Computed values

When the hydrogen interstitial (H_i) in the vicinity of the Al$_{2}$O$_{3}$–4H-SiC(0001) interface (d = 5.1 Å into 4H-SiC, interface 2, 4H-SiC (000$\bar{1}$) (C face)/Al$_{2}$O$_{3}$, q = +1: bonded to 1 C + 1 Si, q = -1: bonded to 3 Si) is calculated with r2SCAN (remark: one site in one model; the same calculation in HSE06 missed its lab check), the disproportionation energy U_eff for 2 D^q → D^(q+1) + D^(q−1), q = 0 is -0.82 eV.
When Ga at a substitutional site complexed with an interstitial Li atom in Ge-I (at the measured lattice, charge 0, atom: Li with 1 Ga at 2.49 Å and 9 Ge at 2.56 to 2.89 Å, part of the defect) is calculated with PBEsol ΔSCF on r2SCAN geometries (remark: such values missed their lab check, which had only other elements; one k-point can split like atoms by about 0.3 eV), the Li 1s BE shift referenced to the Li_i defect with charge +1 is -0.34 eV.
When one Ca atom on free-standing monolayer 1T-HfSe2 with two Se vacancies, one in each face and as close as they can be (where it lands, in a periodic sheet of 46 atoms) is calculated with r2SCAN+rVV10 (remark: the spin state depends on the k-mesh), the highest occupied level relative to vacuum on the atom side is -4.13 eV and the E$_{LUMO}$ − E$_{vac}$ (atom side) is -4.01 eV.
When the complexation reaction [ZnI(H$_{2}$O)$_{5}$]⁺ + I⁻ → [ZnI$_{2}$(H$_{2}$O)$_{2}$] + 3 H$_{2}$O in water is calculated with DLPNO-CCSD(T)/CBS//B3LYP-D4 plus ωB97M-V/SMD solvation with no outer waters (remark: the same calculation in ωB97M-V/SMD missed its lab check; the method's mean absolute error on like measurements is 9.5 log units), the decadic logarithm of the complexation constant at 25 °C is 9.6.